Simulation summary

We ran HSE06 on r²SCAN geometries on an O atom (bonded to 3 Zn at 1.90 to 1.93 Å) in a-GaZnO (Ga:Zn = 1:2) (melt-quench model no. 7, without defects) (remark: such values missed their lab check; a learned potential made the glass) and found that its ¹⁷O quadrupolar coupling constant C_Q is 4.51 MHz.

We ran DFT (r2SCAN) on cleavage on the (101) plane of TiSi (Pnma, No. 62) (FeB-type structure, b < c < a setting, cleaved across a 0.38 Å interplanar gap, Ti-terminated on both faces) and found that its surface broken bond density Db is 26.9 per nm² and its P-wave modulus perpendicular to the plane is 294 GPa.

We ran hybrid DFT (HSE06) on oxygen vacancy (V_O) close to the interface between amorphous HfO2 and amorphous Al2O3 (interface 1, depth 4.1 Å into a-Al2O3, 3 aluminum neighbors) (remark: one site in one model) and found that its net spin moment, q = 0 is 0.00 Bohr magnetons and its nearest Al–Al spacing across the vacancy for q = 0 is 2.72 Å.

We ran LC-ωPBE-D3(BJ)/SMD//B3LYP-D4 on the aqueous cleavage of the In-O bond of In(OH)2(H2O)-OZn(OH)(H2O)2 (a cluster model of an oxide of In, Ga, Zn or Sn, such as IGZO or ITO) by HCl (route starting with metal binding of the new group, in 1 M pre-associated etchant with 3 extra explicit solvent waters) (remark: this method missed its lab check; the metal has fewer neighbors than in many solids, so may react far more easily than its film; the metal may hold too few waters; ωB97M-V's barriers on metals are below measured ones; forms with a further bridge, which can be much lower, were left out) and found that its largest free energy barrier at 25 °C measured from the reactants or any preceding minimum is 38.4 kJ mol⁻¹ and its log10 k (Eyring, per bond, k in s⁻¹, 25 °C, 1 M preassociated etchant) is 6.1.